When InGaZnO4 in R3m (-0.75% biaxial strain in the (0001) plane) is calculated with PBE+D3(BJ), the effective mass of electrons is 0.18 mₑ. In experiments on unstrained InGaZnO4 (amorphous), the electron mass is 0.34 m_e.
We ran DFT (PBE) on ordered Hf$_{0.75}$Ti$_{0.25}$S$_2$ in P$\bar{4}$m2 and found that its effective mass of electrons is 0.20 mₑ.
We ran DFT (PBEsol) on thortveitite-type magnesium diphosphate ((001)-plane biaxial strain: +1.6%) and found that its effective mass of electrons is 0.46 mₑ.
When LaNbO$_4$ (lanthanum niobate) in Cmmm is calculated with mBJ, the effective mass of electrons is 1.11 mₑ.
We ran optB88-vdW on weberite-type Y$_3$TaO$_7$ in C222$_1$ ([010] axis strained uniaxially by +1%) and found that its effective mass of electrons is 1.14 mₑ.
When trigonal LN ([1$\bar{1}$00] axis strained uniaxially by -0.5%) is calculated with DFT (PBE) (remark: doubtful), the effective mass of electrons is 1.14 mₑ.
When ordered Sn$_{0.5}$Si$_{0.5}$O$_2$ in C2 (at p = 4 GPa) is calculated with DFT-LDA, the effective mass of electrons is 0.50 mₑ.
When InAlMgO4 in R3m (+4.5% shear strain between [11-20] and [0001]) is calculated with DFT-LDA, the effective mass of electrons is 0.30 mₑ.